Computed values

crystal & space group & system & method & distance from Ti to B (the 4 nearest B) [Å] & stretching force constant between Ti and B (the 4 nearest B) [eV/Å²] & distance from Ti to As (the 6 nearest As) [Å] & stretching force constant between Ti and As (the 6 nearest As) [eV/Å²] \\
\hline
cubic BAs & F-43m & interstitial Ti, charge +1, 3 unpaired electrons & r2SCAN & 2.16 & 6.8 & 2.54 & 7.3 \\